With DFT-PBEsol, we obtain for ordered In₀.₄Al₀.₆As (space group I-4m2, tetragonal) (at 2 GPa) a computed smallest direct gap of 1.014 eV.
Calculations on RbBaBi (space group P4/nmm) with DD-r2SCANH yield a computed smallest direct gap of 1.529 eV.
With DFT-r2SCAN, we obtain for B₇PSb₆ (space group I-4m2, tetragonal) a computed smallest direct gap of 0.170 eV.
With DSH, we obtain for Ga₂CO (space group I-42d, tetragonal) a computed smallest direct gap of 3.146 eV.